Simulation summary

Formula	Symmetry	System	Functional	Remark	ΔE_f [eV per atom]
monoclinic Pt3S2Se4	C2/m	C2/m order with 50% unlike pairs	LDA	doubtful: it includes the strain energy of another functional's geometry	-0.45
monoclinic MoWGe2Si2	Cm	-	PBEsol	doubtful: it includes the strain energy of another functional's geometry	-0.31
AlB3As4	Imm2	-	PBE+D3(BJ)	-	0.55
Zr3Mg	Pm-3n	-	revPBE	doubtful: it includes the strain energy of another functional's geometry	0.11
tetragonal GaHg4Ni5	P4/m	-	PBE	-	0.09
W4S5Se3	Cm	Cm order with 55% unlike pairs	PET-OMat-S+D3(BJ) (machine-learned potential)	-	-0.80
K2CuFeH6	P4/mmm	-	PBE	-	0.03
tetragonal ReAuO4	I4_1/a	-	r²SCAN	doubtful: it relaxed to a cell whose proportions differ from the given one's by over 8%	-1.11